DFT results

Compound  System  Method  Remark  Initial-state Ru 3d core-level shift (CLS) in binding energy due to the defect for a single atom at 1.9 Å from its centre (lower in value of 2 inequivalent sites there) [eV]  Average initial-state Ru 3d BE shift due to the defect for the 3 atoms in the higher-valued of 2 groups 1.9 Å from its center [eV]  Defect-induced initial-state ΔEB(Ru 3d) for one atom at a distance of 2.9 Å from the defect center [eV]  Change in Ru 3d binding energy on introducing the defect (initial-state model, 6-atom average at 3.1 Å from the defect centre) [eV]  Change in Ru 3d binding energy on introducing the defect (initial-state model, 3-atom average at 3.2 Å from the defect centre) [eV]  Change in Ru 3d binding energy on introducing the defect (initial-state model, 2-atom average at 4.0 Å from the defect centre) [eV]
Ru(0001)/amorphous SiO₂/Ru(0001) with an excess of 1.1 O atoms nm⁻²  interstitial O (3.5 Å into the electrode from the electrode's outer plane; nearest its centre are O at 0.0 Å, Ru at 1.9 Å and Ru at 1.9 Å) in a stack  PBEsol on r2SCAN geometries  atoms' shifts narrowly missed their lab check; one small model of the interface  0.14  0.25  0.00  -0.05  -0.05  0.07